DFT results

| Crystal | Space group | Case | Functional | Remark | Result | experiment |
|---|---|---|---|---|---|---|
| La2CdO2Se2 | P42/nmc | - | r2SCAN meta-GGA | - | net moment 0.00 μB/atom | - |
| monoclinic TeSe5 | C2, #5 | - | r2SCAN+rVV10 | - | bulk modulus 21 GPa | - |
| monoclinic Mo4Ag2S9 | P21, #4 | - | HSE06+D3 | - | computed band gap 1.50 eV | - |
| gamma-magnesium orthogermanate | - | - | HSE06 hybrid DFT | - | energy of the cheapest swap of two unlike atoms 2.54 eV | - |
| Hf3CuO | Cmcm | - | r2SCAN meta-GGA | - | bulk modulus 170 GPa | - |
| trigonal GaAgP2S6 | P312, #149 | - | r2SCAN+rVV10 | - | energy of formation -0.40 eV/atom | - |
| wurtzite gallium phosphide | - | - | GGA-PBEsol | - | energy of formation -0.40 eV/atom | GaP (sphalerite, F-43m): formation enthalpy -0.529 eV/atom (298 K, dissociation pressure) |
| Mo2AlB2 | I-4m2 | - | r2SCAN meta-GGA | - | net moment 0.00 μB/atom | - |
| trigonal WV12Ta6TiS38 | P-3, #147 | - | r2SCAN meta-GGA | - | bulk modulus 39 GPa | - |
| (102) orthorhombic tantalum monoboride surface | Pnma, #62 | - | r2SCAN meta-GGA | - | surface energy 3.50 J/m2 | - |
| monoclinic magnesium sulfate | C2/m, #12 | - | r2SCAN+rVV10 | - | net moment 0.00 μB/atom | - |
| orthorhombic MoLa15O16Se4S8 | Pmm2, #25 | - | r2SCANh | the magnetic order is undecided | net moment 0.07 μB/atom | - |
| tetragonal Ir2LuGe2 | P4/nmm, #129 | He_i center | r2SCAN meta-GGA | - | change of the cell's net moment with one He atom added 0.00 μB | - |
| monoclinic Sn6Ag3Cu3Pt4Sc10Sb4 | P2, #3 | - | r2SCAN meta-GGA | - | energy of formation -0.84 eV/atom | - |
| orthorhombic gallium(III) sulfide | Iba2, #45 | - | r2SCAN meta-GGA | - | shear modulus 21 GPa; Young's modulus 50 GPa | - |
| monoclinic NbTi15CuPb7O40 | Cm, #8 | - | r2SCANh | - | net moment 0.00 μB/atom | - |
| (01-12) rhombohedral ScInB2O6 surface | R-3, #148 | - | r2SCAN meta-GGA | - | surface energy 1.08 J/m2 | - |
| monoclinic Ir3SrO6 | C2/m, #12 | - | r2SCAN meta-GGA | - | energy of formation -1.22 eV/atom | - |
| orthorhombic TiSiAs | Pnma, #62 | - | r2SCAN meta-GGA | - | volume 15.8 Å³/atom | - |
| triclinic Ta2Cu3O8 | P-1, #2 | - | r2SCAN+U+rVV10 | - | energy of formation -2.06 eV/atom | - |
| monoclinic GaLi2BS4 | Pc, #7 | - | HSE06 hybrid DFT | - | computed band gap 4.35 eV | - |
| orthorhombic Ir8Sr3Ge7Si | Amm2, #38 | - | r2SCAN meta-GGA | - | volume 18.6 Å³/atom | - |
| cubic ZnPt6IrSi4 | P-43m, #215 | - | OFR2 | - | volume 15.2 Å³/atom | - |
| rhombohedral ScCsSeS | R3m, #160 | - | r2SCAN+rVV10 | - | energy of formation -1.93 eV/atom | - |